Computed values

According to r2SCAN+rVV10, Bi2ScSe4Cl [C2/m] has a κL along a at 300 K (BTE, r2SCAN) of 0.72 W/(m K), a r2SCAN lattice thermal conductivity κL in the b direction at 300 K from the phonon Boltzmann equation of 1.63 W/(m K), a c-axis lattice thermal conductivity at 300 K from the Boltzmann transport equation with r2SCAN of 0.58 W/(m K), a Λ50 at 300 K (phonon BTE, r2SCAN) of 4.5 nm, a r2SCAN-BTE orientationally averaged lattice thermal conductivity at 300 K in the isotopically pure limit of 1.03 W/(m K) and a proportion of heat-carrying phonon scattering due to four-phonon interactions in an r2SCAN BTE calculation at 300 K of 18.0 %.
According to r²SCAN, Ga2AlN3 [Imm2] has a κL along a at 300 K (BTE, r2SCAN) of 149.77 W/(m K), a r2SCAN lattice thermal conductivity κL in the b direction at 300 K from the phonon Boltzmann equation of 114.24 W/(m K), a c-axis lattice thermal conductivity at 300 K from the Boltzmann transport equation with r2SCAN of 116.93 W/(m K), a Λ50 at 300 K (phonon BTE, r2SCAN) of 376.2 nm, a r2SCAN-BTE orientationally averaged lattice thermal conductivity at 300 K in the isotopically pure limit of 137.00 W/(m K) and a proportion of heat-carrying phonon scattering due to four-phonon interactions in an r2SCAN BTE calculation at 300 K of 2.5 %.
At the r²SCAN level, Rb3Ta(O2)4 [I-42m] shows a κL along a at 300 K (BTE, r2SCAN) of 0.80 W/(m K), a r2SCAN lattice thermal conductivity κL in the b direction at 300 K from the phonon Boltzmann equation of 0.80 W/(m K), a c-axis lattice thermal conductivity at 300 K from the Boltzmann transport equation with r2SCAN of 0.72 W/(m K), a Λ50 at 300 K (phonon BTE, r2SCAN) of 4.8 nm, a r2SCAN-BTE orientationally averaged lattice thermal conductivity at 300 K in the isotopically pure limit of 0.77 W/(m K) and a proportion of heat-carrying phonon scattering due to four-phonon interactions in an r2SCAN BTE calculation at 300 K of 28.6 %.
At the r²SCAN level, Cu2ZrSe3 [C2/m] shows a κL along a at 300 K (BTE, r2SCAN) of 1.28 W/(m K), a r2SCAN lattice thermal conductivity κL in the b direction at 300 K from the phonon Boltzmann equation of 1.77 W/(m K), a c-axis lattice thermal conductivity at 300 K from the Boltzmann transport equation with r2SCAN of 0.97 W/(m K), a Λ50 at 300 K (phonon BTE, r2SCAN) of 32.5 nm, a r2SCAN-BTE orientationally averaged lattice thermal conductivity at 300 K in the isotopically pure limit of 1.37 W/(m K) and a proportion of heat-carrying phonon scattering due to four-phonon interactions in an r2SCAN BTE calculation at 300 K of 16.2 %.
At the r²SCAN level, Tb2O2Se [P-3m1] shows a κL along a at 300 K (BTE, r2SCAN) of 17.46 W/(m K), a r2SCAN lattice thermal conductivity κL in the b direction at 300 K from the phonon Boltzmann equation of 17.46 W/(m K), a c-axis lattice thermal conductivity at 300 K from the Boltzmann transport equation with r2SCAN of 10.62 W/(m K), a Λ50 at 300 K (phonon BTE, r2SCAN) of 45.9 nm, a r2SCAN-BTE orientationally averaged lattice thermal conductivity at 300 K in the isotopically pure limit of 15.55 W/(m K) and a proportion of heat-carrying phonon scattering due to four-phonon interactions in an r2SCAN BTE calculation at 300 K of 6.0 %.
At the r2SCAN+rVV10 level, TlTaSe3 [Pnma] shows a κL along a at 300 K (BTE, r2SCAN) of 0.34 W/(m K), a r2SCAN lattice thermal conductivity κL in the b direction at 300 K from the phonon Boltzmann equation of 1.74 W/(m K), a c-axis lattice thermal conductivity at 300 K from the Boltzmann transport equation with r2SCAN of 0.29 W/(m K), a Λ50 at 300 K (phonon BTE, r2SCAN) of 3.3 nm, a r2SCAN-BTE orientationally averaged lattice thermal conductivity at 300 K in the isotopically pure limit of 0.80 W/(m K) and a proportion of heat-carrying phonon scattering due to four-phonon interactions in an r2SCAN BTE calculation at 300 K of 18.8 %.
According to r²SCAN, Ho3ScO6 [R-3] has a κL along a at 300 K (BTE, r2SCAN) of 12.96 W/(m K), a r2SCAN lattice thermal conductivity κL in the b direction at 300 K from the phonon Boltzmann equation of 12.96 W/(m K), a c-axis lattice thermal conductivity at 300 K from the Boltzmann transport equation with r2SCAN of 11.36 W/(m K), a Λ50 at 300 K (phonon BTE, r2SCAN) of 136.0 nm, a r2SCAN-BTE orientationally averaged lattice thermal conductivity at 300 K in the isotopically pure limit of 12.43 W/(m K) and a proportion of heat-carrying phonon scattering due to four-phonon interactions in an r2SCAN BTE calculation at 300 K of 2.4 %.
Measurements on InP (zincblende, F-43m) find a thermal conductivity of 0.67 W/(cm K) (300 K, n-type, 7e15 to 2e17 cm-3, macrocrystalline) and a thermal conductivity of 68 W/(m K) (298 K). According to r2SCAN+rVV10, wurtzite InP [P6_3mc] has a κL along a at 300 K (BTE, r2SCAN) of 58.33 W/(m K), a r2SCAN lattice thermal conductivity κL in the b direction at 300 K from the phonon Boltzmann equation of 58.33 W/(m K), a c-axis lattice thermal conductivity at 300 K from the Boltzmann transport equation with r2SCAN of 59.77 W/(m K), a Λ50 at 300 K (phonon BTE, r2SCAN) of 557.4 nm, a r2SCAN-BTE orientationally averaged lattice thermal conductivity at 300 K in the isotopically pure limit of 59.19 W/(m K) and a proportion of heat-carrying phonon scattering due to four-phonon interactions in an r2SCAN BTE calculation at 300 K of 32.3 %.
At the r2SCAN+rVV10 level, ordered AlSb0.75As0.25 [I-42m] shows a κL along a at 300 K (BTE, r2SCAN) of 41.14 W/(m K), a r2SCAN lattice thermal conductivity κL in the b direction at 300 K from the phonon Boltzmann equation of 41.14 W/(m K), a c-axis lattice thermal conductivity at 300 K from the Boltzmann transport equation with r2SCAN of 36.36 W/(m K), a Λ50 at 300 K (phonon BTE, r2SCAN) of 370.1 nm, a r2SCAN-BTE orientationally averaged lattice thermal conductivity at 300 K in the isotopically pure limit of 40.53 W/(m K) and a proportion of heat-carrying phonon scattering due to four-phonon interactions in an r2SCAN BTE calculation at 300 K of 16.0 %.
At the r²SCAN level, CuMgInTe3 [Cm] shows a κL along a at 300 K (BTE, r2SCAN) of 5.74 W/(m K), a r2SCAN lattice thermal conductivity κL in the b direction at 300 K from the phonon Boltzmann equation of 7.33 W/(m K), a c-axis lattice thermal conductivity at 300 K from the Boltzmann transport equation with r2SCAN of 5.64 W/(m K), a Λ50 at 300 K (phonon BTE, r2SCAN) of 109.2 nm, a r2SCAN-BTE orientationally averaged lattice thermal conductivity at 300 K in the isotopically pure limit of 6.39 W/(m K) and a proportion of heat-carrying phonon scattering due to four-phonon interactions in an r2SCAN BTE calculation at 300 K of 17.8 %.
According to r²SCAN, YSc2N3 [P-3m1] has a κL along a at 300 K (BTE, r2SCAN) of 16.41 W/(m K), a r2SCAN lattice thermal conductivity κL in the b direction at 300 K from the phonon Boltzmann equation of 16.41 W/(m K), a c-axis lattice thermal conductivity at 300 K from the Boltzmann transport equation with r2SCAN of 14.85 W/(m K), a Λ50 at 300 K (phonon BTE, r2SCAN) of 39.7 nm, a r2SCAN-BTE orientationally averaged lattice thermal conductivity at 300 K in the isotopically pure limit of 15.89 W/(m K) and a proportion of heat-carrying phonon scattering due to four-phonon interactions in an r2SCAN BTE calculation at 300 K of 5.5 %.
At the r²SCAN level, Cu3AlSe4 [I-42m] (remark: without scattering by electrons; metallic, and in good metals electrons carry most of the heat; the lattice part leaves out scattering by electrons, so may be too high) shows a κL along a at 300 K (BTE, r2SCAN) of 10.66 W/(m K), a r2SCAN lattice thermal conductivity κL in the b direction at 300 K from the phonon Boltzmann equation of 10.66 W/(m K), a c-axis lattice thermal conductivity at 300 K from the Boltzmann transport equation with r2SCAN of 10.79 W/(m K), a r2SCAN-BTE orientationally averaged lattice thermal conductivity at 300 K in the isotopically pure limit of 10.91 W/(m K) and a r2SCAN Boltzmann-transport lattice thermal conductivity κl along the best-conducting direction at 300 K of 10.79 W/(m K).
According to r²SCAN, Ba2Zr7O16 [R-3] has a κL along a at 300 K (BTE, r2SCAN) of 4.46 W/(m K), a r2SCAN lattice thermal conductivity κL in the b direction at 300 K from the phonon Boltzmann equation of 4.46 W/(m K), a c-axis lattice thermal conductivity at 300 K from the Boltzmann transport equation with r2SCAN of 5.93 W/(m K), a Λ50 at 300 K (phonon BTE, r2SCAN) of 35.8 nm, a r2SCAN-BTE orientationally averaged lattice thermal conductivity at 300 K in the isotopically pure limit of 4.97 W/(m K) and a proportion of heat-carrying phonon scattering due to four-phonon interactions in an r2SCAN BTE calculation at 300 K of 4.0 %.
At the r²SCAN level, ZnGaON [Pmc2_1] shows a κL along a at 300 K (BTE, r2SCAN) of 43.23 W/(m K), a r2SCAN lattice thermal conductivity κL in the b direction at 300 K from the phonon Boltzmann equation of 32.28 W/(m K), a c-axis lattice thermal conductivity at 300 K from the Boltzmann transport equation with r2SCAN of 39.21 W/(m K), a Λ50 at 300 K (phonon BTE, r2SCAN) of 218.8 nm, a r2SCAN-BTE orientationally averaged lattice thermal conductivity at 300 K in the isotopically pure limit of 39.95 W/(m K) and a proportion of heat-carrying phonon scattering due to four-phonon interactions in an r2SCAN BTE calculation at 300 K of 7.0 %.
At the r2SCAN+rVV10 level, Ag2CdGeTe4 [I-4] shows a κL along a at 300 K (BTE, r2SCAN) of 0.85 W/(m K), a r2SCAN lattice thermal conductivity κL in the b direction at 300 K from the phonon Boltzmann equation of 0.85 W/(m K), a c-axis lattice thermal conductivity at 300 K from the Boltzmann transport equation with r2SCAN of 0.80 W/(m K), a Λ50 at 300 K (phonon BTE, r2SCAN) of 29.6 nm, a r2SCAN-BTE orientationally averaged lattice thermal conductivity at 300 K in the isotopically pure limit of 0.84 W/(m K) and a proportion of heat-carrying phonon scattering due to four-phonon interactions in an r2SCAN BTE calculation at 300 K of 28.1 %.
According to r2SCAN+rVV10, HfSnS3 [Pnma] has a κL along a at 300 K (BTE, r2SCAN) of 0.99 W/(m K), a r2SCAN lattice thermal conductivity κL in the b direction at 300 K from the phonon Boltzmann equation of 4.55 W/(m K), a c-axis lattice thermal conductivity at 300 K from the Boltzmann transport equation with r2SCAN of 0.73 W/(m K), a Λ50 at 300 K (phonon BTE, r2SCAN) of 23.1 nm, a r2SCAN-BTE orientationally averaged lattice thermal conductivity at 300 K in the isotopically pure limit of 2.12 W/(m K) and a proportion of heat-carrying phonon scattering due to four-phonon interactions in an r2SCAN BTE calculation at 300 K of 15.0 %.
According to r2SCAN+rVV10, CdSbP [C2] has a κL along a at 300 K (BTE, r2SCAN) of 3.30 W/(m K), a r2SCAN lattice thermal conductivity κL in the b direction at 300 K from the phonon Boltzmann equation of 2.16 W/(m K), a c-axis lattice thermal conductivity at 300 K from the Boltzmann transport equation with r2SCAN of 2.46 W/(m K), a Λ50 at 300 K (phonon BTE, r2SCAN) of 55.6 nm, a r2SCAN-BTE orientationally averaged lattice thermal conductivity at 300 K in the isotopically pure limit of 2.59 W/(m K) and a proportion of heat-carrying phonon scattering due to four-phonon interactions in an r2SCAN BTE calculation at 300 K of 10.0 %.
At the r²SCAN level, ordered Sc0.25Ga0.75N [Cm] shows a κL along a at 300 K (BTE, r2SCAN) of 61.00 W/(m K), a r2SCAN lattice thermal conductivity κL in the b direction at 300 K from the phonon Boltzmann equation of 81.58 W/(m K), a c-axis lattice thermal conductivity at 300 K from the Boltzmann transport equation with r2SCAN of 58.27 W/(m K), a Λ50 at 300 K (phonon BTE, r2SCAN) of 158.4 nm, a r2SCAN-BTE orientationally averaged lattice thermal conductivity at 300 K in the isotopically pure limit of 69.84 W/(m K) and a proportion of heat-carrying phonon scattering due to four-phonon interactions in an r2SCAN BTE calculation at 300 K of 3.0 %.
According to r²SCAN, Ag2InGaO4 [P-3m1] has a κL along a at 300 K (BTE, r2SCAN) of 11.34 W/(m K), a r2SCAN lattice thermal conductivity κL in the b direction at 300 K from the phonon Boltzmann equation of 11.34 W/(m K), a c-axis lattice thermal conductivity at 300 K from the Boltzmann transport equation with r2SCAN of 17.68 W/(m K), a Λ50 at 300 K (phonon BTE, r2SCAN) of 49.4 nm, a r2SCAN-BTE orientationally averaged lattice thermal conductivity at 300 K in the isotopically pure limit of 13.56 W/(m K) and a proportion of heat-carrying phonon scattering due to four-phonon interactions in an r2SCAN BTE calculation at 300 K of 13.2 %.
At the r²SCAN level, Li4Ti5O12 [C2/c] shows a κL along a at 300 K (BTE, r2SCAN) of 2.36 W/(m K), a r2SCAN lattice thermal conductivity κL in the b direction at 300 K from the phonon Boltzmann equation of 2.10 W/(m K), a c-axis lattice thermal conductivity at 300 K from the Boltzmann transport equation with r2SCAN of 1.65 W/(m K), a Λ50 at 300 K (phonon BTE, r2SCAN) of 4.6 nm, a r2SCAN-BTE orientationally averaged lattice thermal conductivity at 300 K in the isotopically pure limit of 2.09 W/(m K) and a proportion of heat-carrying phonon scattering due to four-phonon interactions in an r2SCAN BTE calculation at 300 K of 22.5 %.
At the r2SCAN+rVV10 level, stannite Cu2CdSiTe4 [I-42m] shows a κL along a at 300 K (BTE, r2SCAN) of 5.43 W/(m K), a r2SCAN lattice thermal conductivity κL in the b direction at 300 K from the phonon Boltzmann equation of 5.43 W/(m K), a c-axis lattice thermal conductivity at 300 K from the Boltzmann transport equation with r2SCAN of 4.25 W/(m K), a Λ50 at 300 K (phonon BTE, r2SCAN) of 116.9 nm, a r2SCAN-BTE orientationally averaged lattice thermal conductivity at 300 K in the isotopically pure limit of 5.11 W/(m K) and a proportion of heat-carrying phonon scattering due to four-phonon interactions in an r2SCAN BTE calculation at 300 K of 17.0 %.
According to r2SCAN+rVV10, Ag2Al2Te3S [C2] has a κL along a at 300 K (BTE, r2SCAN) of 0.98 W/(m K), a r2SCAN lattice thermal conductivity κL in the b direction at 300 K from the phonon Boltzmann equation of 1.01 W/(m K), a c-axis lattice thermal conductivity at 300 K from the Boltzmann transport equation with r2SCAN of 0.98 W/(m K), a Λ50 at 300 K (phonon BTE, r2SCAN) of 20.9 nm, a r2SCAN-BTE orientationally averaged lattice thermal conductivity at 300 K in the isotopically pure limit of 0.95 W/(m K) and a proportion of heat-carrying phonon scattering due to four-phonon interactions in an r2SCAN BTE calculation at 300 K of 25.2 %.
At the r²SCAN level, zinc-blende BePo [F-43m] shows a κL along a at 300 K (BTE, r2SCAN) of 49.22 W/(m K), a r2SCAN lattice thermal conductivity κL in the b direction at 300 K from the phonon Boltzmann equation of 49.22 W/(m K), a c-axis lattice thermal conductivity at 300 K from the Boltzmann transport equation with r2SCAN of 49.22 W/(m K), a Λ50 at 300 K (phonon BTE, r2SCAN) of 153.1 nm, a r2SCAN-BTE orientationally averaged lattice thermal conductivity at 300 K in the isotopically pure limit of 49.22 W/(m K) and a proportion of heat-carrying phonon scattering due to four-phonon interactions in an r2SCAN BTE calculation at 300 K of 12.0 %.
According to r2SCAN+rVV10, InAsS4 [I-4] has a κL along a at 300 K (BTE, r2SCAN) of 2.19 W/(m K), a r2SCAN lattice thermal conductivity κL in the b direction at 300 K from the phonon Boltzmann equation of 2.19 W/(m K), a c-axis lattice thermal conductivity at 300 K from the Boltzmann transport equation with r2SCAN of 3.37 W/(m K), a Λ50 at 300 K (phonon BTE, r2SCAN) of 33.0 nm, a r2SCAN-BTE orientationally averaged lattice thermal conductivity at 300 K in the isotopically pure limit of 2.60 W/(m K) and a proportion of heat-carrying phonon scattering due to four-phonon interactions in an r2SCAN BTE calculation at 300 K of 12.4 %.
At the r2SCAN+rVV10 level, Pr2CF2 [P-3m1] shows a κL along a at 300 K (BTE, r2SCAN) of 5.93 W/(m K), a r2SCAN lattice thermal conductivity κL in the b direction at 300 K from the phonon Boltzmann equation of 5.93 W/(m K), a c-axis lattice thermal conductivity at 300 K from the Boltzmann transport equation with r2SCAN of 5.50 W/(m K), a Λ50 at 300 K (phonon BTE, r2SCAN) of 20.1 nm, a r2SCAN-BTE orientationally averaged lattice thermal conductivity at 300 K in the isotopically pure limit of 5.79 W/(m K) and a proportion of heat-carrying phonon scattering due to four-phonon interactions in an r2SCAN BTE calculation at 300 K of 6.0 %.
According to r²SCAN, Sr3TaAs3O [Pnma] has a κL along a at 300 K (BTE, r2SCAN) of 4.07 W/(m K), a r2SCAN lattice thermal conductivity κL in the b direction at 300 K from the phonon Boltzmann equation of 3.47 W/(m K), a c-axis lattice thermal conductivity at 300 K from the Boltzmann transport equation with r2SCAN of 1.88 W/(m K), a Λ50 at 300 K (phonon BTE, r2SCAN) of 32.5 nm, a r2SCAN-BTE orientationally averaged lattice thermal conductivity at 300 K in the isotopically pure limit of 3.17 W/(m K) and a proportion of heat-carrying phonon scattering due to four-phonon interactions in an r2SCAN BTE calculation at 300 K of 6.7 %.
At the r²SCAN level, CaTi(BO3)2 [R-3] shows a κL along a at 300 K (BTE, r2SCAN) of 10.33 W/(m K), a r2SCAN lattice thermal conductivity κL in the b direction at 300 K from the phonon Boltzmann equation of 10.33 W/(m K), a c-axis lattice thermal conductivity at 300 K from the Boltzmann transport equation with r2SCAN of 6.15 W/(m K), a Λ50 at 300 K (phonon BTE, r2SCAN) of 22.5 nm, a r2SCAN-BTE orientationally averaged lattice thermal conductivity at 300 K in the isotopically pure limit of 9.06 W/(m K) and a proportion of heat-carrying phonon scattering due to four-phonon interactions in an r2SCAN BTE calculation at 300 K of 4.7 %.
At the r²SCAN level, Y2O2(O2) [C2/m] shows a κL along a at 300 K (BTE, r2SCAN) of 18.05 W/(m K), a r2SCAN lattice thermal conductivity κL in the b direction at 300 K from the phonon Boltzmann equation of 18.29 W/(m K), a c-axis lattice thermal conductivity at 300 K from the Boltzmann transport equation with r2SCAN of 15.83 W/(m K), a Λ50 at 300 K (phonon BTE, r2SCAN) of 42.2 nm, a r2SCAN-BTE orientationally averaged lattice thermal conductivity at 300 K in the isotopically pure limit of 17.49 W/(m K) and a proportion of heat-carrying phonon scattering due to four-phonon interactions in an r2SCAN BTE calculation at 300 K of 4.0 %.
At the r²SCAN level, Mg2CdZn2S5 [I-4m2] shows a κL along a at 300 K (BTE, r2SCAN) of 10.64 W/(m K), a r2SCAN lattice thermal conductivity κL in the b direction at 300 K from the phonon Boltzmann equation of 10.64 W/(m K), a c-axis lattice thermal conductivity at 300 K from the Boltzmann transport equation with r2SCAN of 6.31 W/(m K), a Λ50 at 300 K (phonon BTE, r2SCAN) of 91.1 nm, a r2SCAN-BTE orientationally averaged lattice thermal conductivity at 300 K in the isotopically pure limit of 9.50 W/(m K) and a proportion of heat-carrying phonon scattering due to four-phonon interactions in an r2SCAN BTE calculation at 300 K of 13.3 %.
As measured, AgGaSe2 (I-42d) has a thermal conductivity of 1.1 W/(m K) (single crystal, in the basal plane) and a thermal conductivity of 1 W/(m K) (single crystal, along c). At the r²SCAN level, chalcopyrite AgGaSe2 shows a κL along a at 300 K (BTE, r2SCAN) of 0.87 W/(m K), a r2SCAN lattice thermal conductivity κL in the b direction at 300 K from the phonon Boltzmann equation of 0.87 W/(m K), a c-axis lattice thermal conductivity at 300 K from the Boltzmann transport equation with r2SCAN of 0.77 W/(m K), a Λ50 at 300 K (phonon BTE, r2SCAN) of 8.8 nm, a r2SCAN-BTE orientationally averaged lattice thermal conductivity at 300 K in the isotopically pure limit of 0.84 W/(m K) and a proportion of heat-carrying phonon scattering due to four-phonon interactions in an r2SCAN BTE calculation at 300 K of 34.2 %.
At the r²SCAN level, Ti3WN6 [Cmc2_1] shows a κL along a at 300 K (BTE, r2SCAN) of 5.96 W/(m K), a r2SCAN lattice thermal conductivity κL in the b direction at 300 K from the phonon Boltzmann equation of 2.74 W/(m K), a c-axis lattice thermal conductivity at 300 K from the Boltzmann transport equation with r2SCAN of 6.54 W/(m K), a Λ50 at 300 K (phonon BTE, r2SCAN) of 20.3 nm, a r2SCAN-BTE orientationally averaged lattice thermal conductivity at 300 K in the isotopically pure limit of 5.11 W/(m K) and a proportion of heat-carrying phonon scattering due to four-phonon interactions in an r2SCAN BTE calculation at 300 K of 3.0 %.
At the r²SCAN level, AgHg2GaS4 [I-42m] shows a κL along a at 300 K (BTE, r2SCAN) of 0.42 W/(m K), a r2SCAN lattice thermal conductivity κL in the b direction at 300 K from the phonon Boltzmann equation of 0.42 W/(m K), a c-axis lattice thermal conductivity at 300 K from the Boltzmann transport equation with r2SCAN of 0.28 W/(m K), a Λ50 at 300 K (phonon BTE, r2SCAN) of 2.9 nm, a r2SCAN-BTE orientationally averaged lattice thermal conductivity at 300 K in the isotopically pure limit of 0.38 W/(m K) and a proportion of heat-carrying phonon scattering due to four-phonon interactions in an r2SCAN BTE calculation at 300 K of 46.4 %.